{"formula": "LiVTe2", "sg": "P63/mmc", "xc": "PBEsol+DMFT", "largest long-lived d-shell local moment in the paramagnetic state [μ_B]": 0.721, "largest instantaneous d-shell moment m_inst [μ_B]": 2.176}
{"formula": "La1 Nb1 P2", "sg": "R-3m, #166", "case": "on the lattice of LaHfP2", "xc": "PBEsol+DMFT", "largest long-lived d-shell local moment in the paramagnetic state [μ_B]": 0.178, "largest instantaneous d-shell moment m_inst [μ_B]": 1.761, "quasiparticle mass enhancement": 1.138}
{"formula": "RuGa2", "sg": "Fddd", "case": "on the lattice of FeGa2", "xc": "PBEsol+DMFT", "largest long-lived d-shell local moment in the paramagnetic state [μ_B]": 0.000, "largest instantaneous d-shell moment m_inst [μ_B]": 1.428}
{"formula": "Br5 Cs2 Rh1", "sg": "P4/mmm, #123", "case": "on the lattice of Cs2RhCl5", "xc": "PBEsol+DMFT", "largest long-lived d-shell local moment in the paramagnetic state [μ_B]": 0.207, "largest instantaneous d-shell moment m_inst [μ_B]": 1.159}
{"formula": "Al1 Co1 Pt1 Ti1", "sg": "F-43m, #216", "case": "-2.4% uniaxial strain along [001]", "xc": "PBEsol+DMFT", "largest long-lived d-shell local moment in the paramagnetic state [μ_B]": 1.076, "largest instantaneous d-shell moment m_inst [μ_B]": 1.597}
{"formula": "B4 Mn1", "sg": "Immm, #71", "case": "+4.5% shear strain between [001] and [100]", "xc": "PBEsol+DMFT", "largest long-lived d-shell local moment in the paramagnetic state [μ_B]": 0.456, "largest instantaneous d-shell moment m_inst [μ_B]": 1.802, "quasiparticle mass enhancement": 1.995}
{"formula": "O7 Si2 Ti2", "sg": "C2/m, #12", "case": "+2.25% uniaxial strain along [010]", "xc": "PBEsol+DMFT", "largest long-lived d-shell local moment in the paramagnetic state [μ_B]": 0.963, "largest instantaneous d-shell moment m_inst [μ_B]": 1.303}
{"formula": "CoPd2PtS6", "sg": "R-3", "case": "on the lattice of CoPd2PtSe6", "xc": "PBEsol+DMFT", "largest long-lived d-shell local moment in the paramagnetic state [μ_B]": 0.705, "largest instantaneous d-shell moment m_inst [μ_B]": 1.582, "quasiparticle mass enhancement": 1.405}
{"formula": "V4CrMn", "sg": "P4/mmm", "case": "+2.4% biaxial strain in the (100) plane", "xc": "PBEsol+DMFT", "largest long-lived d-shell local moment in the paramagnetic state [μ_B]": 0.233, "largest instantaneous d-shell moment m_inst [μ_B]": 1.956, "quasiparticle mass enhancement": 1.270}
{"formula": "Co2 Cu2 Ru3", "sg": "C2/m, #12", "xc": "PBEsol+DMFT", "largest long-lived d-shell local moment in the paramagnetic state [μ_B]": 0.598, "largest instantaneous d-shell moment m_inst [μ_B]": 1.588, "quasiparticle mass enhancement": 1.603}
{"formula": "Co2 Nb1", "sg": "P63/mmc, #194", "case": "-1% uniaxial strain along [0001]", "xc": "PBEsol+DMFT", "largest long-lived d-shell local moment in the paramagnetic state [μ_B]": 0.338, "largest instantaneous d-shell moment m_inst [μ_B]": 1.753, "quasiparticle mass enhancement": 1.420}
{"formula": "C2 Cr1 Hf1 N2 Ti2", "sg": "Cm, #8", "case": "Cm order with 29% unlike pairs", "xc": "PBEsol+DMFT", "largest long-lived d-shell local moment in the paramagnetic state [μ_B]": 2.161, "largest instantaneous d-shell moment m_inst [μ_B]": 2.678}
{"formula": "Lu1 O6 Ti2 Y1", "sg": "P-3m1, #164", "case": "on the lattice of YLuAl2O6", "xc": "PBEsol+DMFT", "largest long-lived d-shell local moment in the paramagnetic state [μ_B]": 0.431, "largest instantaneous d-shell moment m_inst [μ_B]": 1.356, "quasiparticle mass enhancement": 1.675}
{"formula": "Fe1 Mo3", "sg": "Pm-3n, #223", "case": "on the lattice of V3Fe", "xc": "PBEsol+DMFT", "largest long-lived d-shell local moment in the paramagnetic state [μ_B]": 0.731, "largest instantaneous d-shell moment m_inst [μ_B]": 1.913, "quasiparticle mass enhancement": 1.507}
{"formula": "CsMoBr6", "sg": "R-3m", "xc": "PBEsol+DMFT", "largest long-lived d-shell local moment in the paramagnetic state [μ_B]": 1.010, "largest instantaneous d-shell moment m_inst [μ_B]": 1.909, "quasiparticle mass enhancement": 1.684}
{"formula": "Mn2AlGaN", "sg": "P4/mmm", "xc": "PBEsol+DMFT", "largest long-lived d-shell local moment in the paramagnetic state [μ_B]": 2.256, "largest instantaneous d-shell moment m_inst [μ_B]": 2.797}